C22H14N2 in #2 by r2SCAN+rVV10 => distance to the next valence band 0.53 eV
Ag2Au3Ge in #11 by DFT (r2SCAN) => reflectance (450 nm) 66 %, reflectance (550 nm) 67 %, reflectance (633 nm) 67 %, reflectance (650 nm) 67 %
Ca2GeN2 in #64 by DFT (r2SCAN) => shear modulus 57.9 GPa, Young's modulus 142 GPa, Poisson ratio 0.22, density 3.83 g/cm³, hydrostatic bulk modulus 84.8 GPa, universal anisotropy index 0.04
LaAgZn2 in #216 by DFT (r2SCAN) => interband ε2 (3 eV) 9.6, interband ε2 (5 eV) 7.1
Ce3GaS6 in Cmc21 by DFT (r2SCAN) => volume 25.6 Å³ per atom
Y4BiTe3 in #65 by r2SCAN+rVV10 => plasma frequency 4.54 eV, rms Fermi velocity 6.80 ×10⁵ m/s, resistivity times mean free path 17.2 ×10⁻¹⁶ Ω m², lowest plasma frequency 4.53 eV, highest plasma frequency 4.56 eV, resistivity times mean free path along best axis 17.0 ×10⁻¹⁶ Ω m²
Y2Ru2Zn in #15 by DFT (r2SCAN) => electrons per atom (filled shells, Y 4d) 2.0, band centre from the Fermi level (filled shells, Y 4d) -2.07 eV, electrons per atom (filled shells, Ru 4d) 7.6, band centre from the Fermi level (filled shells, Ru 4d) -2.02 eV, electrons per atom (filled shells, Zn 3d) 9.9, band centre from the Fermi level (filled shells, Zn 3d) -7.04 eV
Co3NiB4 in #6 by DFT (r2SCAN) => resistivity times mean free path along worst axis 18.5 ×10⁻¹⁶ Ω m²
LiCe2HO3 in Immm by DFT (r2SCAN) => quadrupole coupling size (H) 0.018 MHz, highest NQR line (H) 0.014 MHz
Li4InRh3O8 in #166 by DFT (r2SCAN) => electron density of states mass 2.5 m_e, effective density of conduction states at 300 K 1e+20 per cm³, distance to the next conduction band 0.13 eV, hole mass 2.7 m_e, hole density of states mass 5.5 m_e, effective density of valence states at 300 K 3.3e+20 per cm³
Ba2SrSbO6 in #225 by DFT (r2SCAN) => absorption of a small sphere in water (400 to 700 nm) 0.55 μm²/μm³, absorption of a small sphere in water (700 to 1350 nm) 4.9 μm²/μm³
CuTaSe3 in #62 by DFT (r2SCAN) => mean electron mass 1.10 electron masses
barium sulfide in #194 by r2SCAN+rVV10 shifted to the HSE06 gap => onset of direct absorption at 1 per μm 3.16 eV, computed onset above band gap 0.32 eV, onset of direct absorption at 10 per μm 3.53 eV, direct absorption at 589 nm 0.00 per μm, efficiency of an ideal solar cell 0.5 μm thick by direct absorption 2.7 %
RhTeI in #12 by r2SCAN+rVV10 => electron mass (along b) 0.32 m_e, electron mass (at 5° from the normal to the ab plane) 0.34 m_e, electron mass (at 5° from a) 0.62 m_e
La3GdN4 in P1 by DFT (r2SCAN) => electron density of states mass 1.3 m_e, effective density of conduction states at 300 K 3.5e+19 per cm³, distance to the next conduction band of its spin 0.08 eV, distance to the conduction bottom of the other spin 0.04 eV, hole mass 0.79 m_e, hole density of states mass 0.99 m_e
CaRh3Ge2 in #191 by DFT (r2SCAN) => field gradient Vzz (Ge) -9.58 ×10²¹ V/m², field gradient's asymmetry (Ge) 0.00, quadrupole coupling size (Ge) 45.4 MHz, highest NQR line (Ge) 7.57 MHz
ZrTiBi in #139 by DFT (r2SCAN) => plasma frequency 2.41 eV, rms Fermi velocity 3.24 ×10⁵ m/s, resistivity times mean free path 30.6 ×10⁻¹⁶ Ω m², lowest plasma frequency 1.62 eV, highest plasma frequency 2.72 eV, resistivity times mean free path along best axis 24.6 ×10⁻¹⁶ Ω m²
KBaInF6 in P-31c by hybrid DFT (HSE06) => computed band gap 7.49 eV
Bi6FeNb3O18 in #1 by r2SCAN+U shifted to the HSE06 gap => onset of direct absorption at 1 per μm 3.79 eV, computed onset above band gap 0.19 eV, onset of direct absorption at 10 per μm 4.43 eV, direct absorption at 589 nm 0.00 per μm, efficiency of an ideal solar cell 0.5 μm thick by direct absorption 0.4 %
Sr3Ge4 in #71 by DFT (r2SCAN) => absorption of a small sphere in water (400 to 700 nm) 10 μm²/μm³, absorption of a small sphere in water (700 to 1350 nm) 12 μm²/μm³
NaGa2I8 in #12 by hybrid DFT (HSE06) => sizes of the largest moments within atomic spheres (I) 0.14 μB
CsAu(SeO4)2 in #12 by r2SCAN shifted to the HSE06 gap => refractive index at 589 nm (at 31° from c) 1.72, refractive index at 589 nm (along b) 1.95, refractive index at 589 nm (at 56° from a) 1.98
aluminum monoxycarbide in #122 by r2SCAN + spin-orbit coupling => r2SCAN gap with the coupling 2.32 eV
Sc5S7 in C2/m by DFT (r2SCAN) => interband ε2 (0.5 eV) 5.2, interband ε2 (0.75 eV) 6.1, interband ε2 (1 eV) 4.6, interband ε2 (1.25 eV) 3.4, interband ε2 (1.5 eV) 2.0, interband ε2 (2 eV) 0.67
Ba2Zn2In in #71 by DFT (r2SCAN) => elastic constant (C11) 76.4 GPa, elastic constant (C12) 19.3 GPa, elastic constant (C13) 9.2 GPa, elastic constant (C22) 30.2 GPa, elastic constant (C23) 19.7 GPa, elastic constant (C33) 48.2 GPa
LiV6O13 in #12 by r2SCAN+U => electrons per atom (filled shells, V 3d) 3.0, band centre from the Fermi level (filled shells, V 3d) -4.33 eV, electrons per atom (filled shells, O 2p) 4.8, band centre from the Fermi level (filled shells, O 2p) -4.53 eV
Ti5Bi in #189 by DFT (r2SCAN) => field gradient Vzz (Bi) -10.1 ×10²¹ V/m², field gradient's asymmetry (Bi) 0.00, quadrupole coupling size (Bi) 103 MHz, highest NQR line (Bi) 17.2 MHz
potassium chlorate phase II by r2SCAN shifted to the HSE06 gap => refractive index at 589 nm (across c) 1.68, refractive index at 589 nm (along c) 1.50 [experimental value: KClO3 (monoclinic, P21/m): refractive index = 1.409 (at 589 nm, lower of two listed indices)]
Cs2RbRh3F12 in R-3m by r2SCAN shifted to the HSE06 gap => refractive index at long wavelengths 1.69, electronic permittivity 2.85, refractive index at 589 nm 1.73, birefringence at long wavelengths 0.052, birefringence at 589 nm 0.090, Abbe number 17
Tl2MnCl6 in Fm-3m by r2SCAN+U+rVV10 => distance to the next valence band of its spin 0.00 eV
LaSc3Au2 in Pmc21 by DFT (r2SCAN) => bulk modulus 71 GPa
Y6P3Se2S in #12 by DFT (r2SCAN) (remark: metallic, and in good metals electrons carry most of the heat) => bulk over shear modulus 1.50, longitudinal sound speed 5.80 km/s, transverse sound speed 3.45 km/s, mean sound speed 3.82 km/s, Debye temperature 400 K, minimum lattice thermal conductivity 0.87 W/(m K)